DFT results

formula & symmetry & system & functional & adsorption energy of F by r2SCAN [eV] \\
\hline
PdZr8P4Se8 & R-3m & (0001) surface, slab: large & r2SCAN & 0.82 \\
NiRu3Pt3 & Pnma & (100) surface & r2SCAN & 1.12 \\
Ta4Pt2C3 & P-3m1 & (01-13) surface, slab: large & r2SCAN & -2.19 \\
Mo2NiPt & Pmma & (001) surface, slab: large & r2SCAN & -0.51 \\
tetragonal diiron boride & - & (211) surface, slab: large & r2SCAN & -1.00 \\
Ni3Sb & Cmcm & (010) surface, slab: large & r2SCAN & 0.11 \\
Ti3Ag2Al4 & P-3m1 & (0001) surface & r2SCAN & -2.31 \\
AgRu2O4 & Pnma & (100) surface & r2SCAN & -0.52 \\